First-principles data

compound & space group & system & method & remark & energy of formation [eV] \\
\hline
Sr₂MoAlO₆ & Fm3̄m, No. 225 & neutral vacancy on the oxygen sublattice (V_O), 40-atom cell, from the pure elements & LDA & doubtful: it includes the strain energy of another functional's geometry & 6.54 \\
Ba2La2ZnW2O12 & R-3 & neutral La vacancy, 38-atom cell, from the pure elements & PBEsol & - & 13.19 \\
CdZn₆Se₇ & R3m, No. 160 & neutral vacancy on the selenium sublattice (V_Se) (site 6 of 7), 42-atom cell, from the pure elements & HSE06 & doubtful: it includes the strain energy of another functional's geometry & 3.75 \\
La2MnPt3As4 & P-4m2 & neutral As vacancy (site 2 of 3), 30-atom cell, from the pure elements & PET-OMat-S (machine-learned potential) & not the ground state & 0.59 \\
Sr4BiBr5 & C2/m & neutral Br vacancy (site 3 of 3), 30-atom cell, from the pure elements & HSE06 & doubtful: it includes the strain energy of another functional's geometry & 4.23 \\
I & Cmcm, No. 63 & neutral vacancy (V_I) (site 2 of 2), 32-atom cell, from the pure elements & r²SCAN+D3(BJ) & - & 1.00 \\
Sn4Si4CGe7 & Pm & neutral Sn vacancy (site 2 of 4), 32-atom cell, from the pure elements & r2SCAN & - & 2.29 \\
Sc₆Ir₅Pt & Cmmm, No. 65 & neutral antisite scandium on the iridium sublattice (Sc_Ir) (site 1 of 3), 36-atom cell, from the pure elements & vdW-DF2 & doubtful: it includes the strain energy of another functional's geometry & 3.33 \\
In₄Ga₃P₆As & Cm, No. 8 & neutral vacancy on the indium sublattice (V_In) (site 2 of 4), 42-atom cell, from the pure elements & PBEsol & doubtful & 2.55 \\
AgInSn & P2/m, No. 10 & neutral vacancy on the indium sublattice (V_In), 24-atom cell, from the pure elements & PET-MAD-S 1.6 (machine-learned potential) & - & 0.60 \\
BaLaCuS₂Se & Cmcm, No. 63 & neutral interstitial sulfur (Sᵢ), 36-atom cell, from the pure elements & PBEsol & - & 0.44 \\
SnGeSe₂ & Cm, No. 8 & neutral vacancy on the germanium sublattice (V_Ge) (site 1 of 4), 48-atom cell, from the pure elements & PBEsol & doubtful: it relaxed to a cell whose proportions differ from the given one's by over 8% & 0.25 \\
Ga₅AlN₅As & Cm, No. 8 & neutral antisite arsenic on the gallium sublattice (As_Ga) (site 5 of 5), 36-atom cell, from the pure elements & SevenNet-l3i5 (machine-learned potential) & - & 1.93 \\
Ca₆ZnAl & C2/m, No. 12 & neutral antisite calcium on the zinc sublattice (Ca_Zn), 32-atom cell, from the pure elements & PBEsol & - & 0.59 \\
Ba₂PtSi & R3m, No. 160 & neutral vacancy on the silicon sublattice (V_Si), 28-atom cell, from the pure elements & HSE06 & doubtful: it includes the strain energy of another functional's geometry & 1.35 \\
Ge₇Si₅C₂ & R3m, No. 160 & neutral interstitial carbon (Cᵢ), 42-atom cell, from the pure elements & HSE06 & doubtful: it includes the strain energy of another functional's geometry & 2.30 \\